We ran r2SCAN+rVV10 on AuBrF2 (space group Pnna) and found that its mean Bader charge on gold atoms is 1.07 e, its mean Bader charge on bromine atoms is 0.09 e and its mean Bader charge on fluorine atoms is -0.58 e.

We ran DFT-r2SCAN on Sr2Nb2O7 (strontium pyroniobate) (space group Cmc2_1) and found that its mean Bader charge on strontium atoms is 1.66 e, its mean Bader charge on niobium atoms is 2.83 e and its mean Bader charge on oxygen atoms is -1.28 e.

When InPt6Ti (space group P4/mmm) is calculated with DFT-r2SCAN, the mean Bader charge on titanium atoms is 1.71 e, the mean Bader charge on platinum atoms is -0.47 e and the mean Bader charge on indium atoms is 1.10 e.

We ran r2SCAN+rVV10 on ZrTeSe (space group P3m1) and found that its mean Bader charge on zirconium atoms is 1.89 e, its mean Bader charge on tellurium atoms is -0.84 e and its mean Bader charge on selenium atoms is -1.05 e.

We ran r2SCAN+rVV10 on HfIn3Br7 (space group Cm) and found that its mean Bader charge on indium atoms is 0.75 e, its mean Bader charge on hafnium atoms is 2.30 e and its mean Bader charge on bromine atoms is -0.65 e.

We ran DFT-r2SCAN on Mo2La2Si2C (space group C2/m) and found that its mean Bader charge on lanthanum atoms is 1.48 e, its mean Bader charge on molybdenum atoms is 0.34 e, its mean Bader charge on silicon atoms is -1.02 e and its mean Bader charge on carbon atoms is -1.61 e.

When MnSr3Sb2O9 (space group P-3m1) is calculated with r2SCAN+U, the mean Bader charge on strontium atoms is 1.65 e, the mean Bader charge on manganese atoms is 1.61 e, the mean Bader charge on antimony atoms is 3.05 e and the mean Bader charge on oxygen atoms is -1.41 e.

When Pr3Si2 (space group P4/mbm) is calculated with DFT-r2SCAN, the mean Bader charge on praseodymium atoms is 1.05 e and the mean Bader charge on silicon atoms is -1.57 e.

We ran r2SCAN+rVV10 on KBBr3 (space group P2_1/c) and found that its mean Bader charge on potassium atoms is 0.86 e, its mean Bader charge on boron atoms is 1.05 e and its mean Bader charge on bromine atoms is -0.63 e.

We ran r2SCAN+rVV10 on GeS (germanium monosulfide) (space group Cmcm) and found that its mean Bader charge on germanium atoms is 0.90 e and its mean Bader charge on sulfur atoms is -0.90 e.

When Fe2MnTe3 (space group P2_1/m) is calculated with r2SCAN+rVV10, the mean Bader charge on manganese atoms is 0.83 e, the mean Bader charge on iron atoms is 0.46 e and the mean Bader charge on tellurium atoms is -0.58 e.

We ran r2SCAN+U+rVV10 on MnCs2Br2Cl4 (space group I4/mmm) and found that its mean Bader charge on cesium atoms is 0.86 e, its mean Bader charge on manganese atoms is 1.59 e, its mean Bader charge on bromine atoms is -0.49 e and its mean Bader charge on chlorine atoms is -0.59 e.

When NaCs2GeCl5 (space group Cmc2_1) is calculated with r2SCAN+rVV10, the mean Bader charge on cesium atoms is 0.86 e, the mean Bader charge on sodium atoms is 0.89 e, the mean Bader charge on germanium atoms is 1.16 e and the mean Bader charge on chlorine atoms is -0.75 e.

We ran DFT-r2SCAN on GaTi7N2 (space group Fm-3m) and found that its mean Bader charge on titanium atoms is 0.83 e, its mean Bader charge on gallium atoms is -1.66 e and its mean Bader charge on nitrogen atoms is -2.08 e.

When Al7Fe5Y (space group Imm2) is calculated with DFT-r2SCAN, the mean Bader charge on yttrium atoms is 1.57 e, the mean Bader charge on iron atoms is -1.35 e and the mean Bader charge on aluminum atoms is 0.74 e.

When NbOI2 (niobium oxide diiodide) (space group C2) is calculated with r2SCAN+rVV10, the mean Bader charge on niobium atoms is 1.96 e, the mean Bader charge on oxygen atoms is -1.14 e and the mean Bader charge on iodine atoms is -0.41 e.

We ran DFT-r2SCAN on TiPdSi (space group P21/m) and found that its mean Bader charge on titanium atoms is 1.44 e, its mean Bader charge on palladium atoms is -1.04 e and its mean Bader charge on silicon atoms is -0.40 e.

We ran DFT-r2SCAN on Co2FeB (space group Pnma) and found that its mean Bader charge on iron atoms is 0.54 e, its mean Bader charge on cobalt atoms is 0.04 e and its mean Bader charge on boron atoms is -0.62 e.

When TiIn2CdO6 (space group R3) is calculated with DFT-r2SCAN, the mean Bader charge on cadmium atoms is 1.31 e, the mean Bader charge on indium atoms is 1.97 e, the mean Bader charge on titanium atoms is 2.34 e and the mean Bader charge on oxygen atoms is -1.27 e.

When tetragonal silicon disulfide is calculated with DFT-r2SCAN, the mean Bader charge on silicon atoms is 2.67 e and the mean Bader charge on sulfur atoms is -1.33 e.

When CuLi2Br2Cl (space group Cmc2_1) is calculated with DFT-r2SCAN, the mean Bader charge on lithium atoms is 0.90 e, the mean Bader charge on copper atoms is 0.59 e, the mean Bader charge on bromine atoms is -0.81 e and the mean Bader charge on chlorine atoms is -0.78 e.

We ran r2SCAN+rVV10 on ErSI (space group Pmmn) and found that its mean Bader charge on erbium atoms is 1.96 e, its mean Bader charge on sulfur atoms is -1.32 e and its mean Bader charge on iodine atoms is -0.64 e.

When HgIn4Se3 (space group Pmn21) is calculated with r2SCAN+rVV10, the mean Bader charge on mercury atoms is -0.51 e, the mean Bader charge on indium atoms is 0.80 e and the mean Bader charge on selenium atoms is -0.90 e.

When AlZn6CuBa2 (space group R-3m) is calculated with DFT-r2SCAN, the mean Bader charge on barium atoms is 1.18 e, the mean Bader charge on copper atoms is -0.51 e, the mean Bader charge on zinc atoms is -0.36 e and the mean Bader charge on aluminum atoms is 0.27 e.

We ran r2SCAN+rVV10 on Ga3CuAs2Te2 (space group P-4m2) and found that its mean Bader charge on copper atoms is 0.19 e, its mean Bader charge on gallium atoms is 0.73 e, its mean Bader charge on arsenic atoms is -0.74 e and its mean Bader charge on tellurium atoms is -0.45 e.

We ran DFT-r2SCAN on GaRh3Mg2 (space group P-3m1) and found that its mean Bader charge on magnesium atoms is 1.60 e, its mean Bader charge on rhodium atoms is -1.21 e and its mean Bader charge on gallium atoms is 0.43 e.

When BiLa7S5 (space group Cmcm) is calculated with r2SCAN+rVV10, the mean Bader charge on lanthanum atoms is 1.39 e, the mean Bader charge on bismuth atoms is -1.77 e and the mean Bader charge on sulfur atoms is -1.59 e.

When Al3CuPd2 (space group P4/mmm) is calculated with DFT-r2SCAN, the mean Bader charge on palladium atoms is -1.91 e, the mean Bader charge on copper atoms is -1.28 e and the mean Bader charge on aluminum atoms is 1.70 e.

When Ac2SiO4(CO3) (space group P-1) is calculated with DFT-r2SCAN, the mean Bader charge on actinium atoms is 2.39 e, the mean Bader charge on silicon atoms is 3.30 e, the mean Bader charge on carbon atoms is 2.39 e and the mean Bader charge on oxygen atoms is -1.50 e.

When CrCu2Tl2Se4 (space group C2/m) is calculated with DFT-r2SCAN, the mean Bader charge on thallium atoms is 0.57 e, the mean Bader charge on copper atoms is 0.40 e, the mean Bader charge on chromium atoms is 1.26 e and the mean Bader charge on selenium atoms is -0.80 e.

We ran r2SCAN+U on PuLi2F6 (space group P-31m) and found that its mean Bader charge on lithium atoms is 0.92 e, its mean Bader charge on plutonium atoms is 2.79 e and its mean Bader charge on fluorine atoms is -0.77 e.

We ran DFT-r2SCAN on PtNi3Ca2As4 (space group P-4m2) and found that its mean Bader charge on calcium atoms is 1.42 e, its mean Bader charge on nickel atoms is -0.08 e, its mean Bader charge on platinum atoms is -0.75 e and its mean Bader charge on arsenic atoms is -0.46 e.